Calculated properties

Within r2SCAN+rVV10, a (010)-oriented freestanding β-Ga2O3 (C2/m) film 10 cation layers thick (indexed on a 12.2 × 3.0 × 5.8 Å cell, with 3 HCl taken up on each face per 69 Å² cell) (remark: not checked against measurements) is found to have a tensile surface stress along the 5.81 Å in-plane lattice vector (compression negative) of -0.74 N/m, a surface stress ⊥ 5.81 Å cell edge (+ tensile, − compressive) of -1.26 N/m and an abs. shear surface stress (along the 5.81 Å cell axis) of 0.24 N/m.
Within r2SCAN+rVV10, a free-standing (001) film of 6 cation layers cut from θ (C2/m) Al2O3 (indexed on a 11.8 × 2.9 × 5.6 Å cell, 2×1 cell, with 1 × (O replaced by 2 Cl) on each face per 34 Å² cell) (remark: not checked against measurements) is found to have a tensile surface stress along the 5.81 Å in-plane lattice vector (compression negative) of 0.41 N/m, a surface stress ⊥ 5.81 Å cell edge (+ tensile, − compressive) of 1.97 N/m and an abs. shear surface stress (along the 5.81 Å cell axis) of 1.87 N/m.